Computed values

Tl3VS4 (I-43m) by optB86b-vdW -> calculated band gap 1.89 eV; vs experimental value: optical gap 1.8 eV (optical transmittance edge)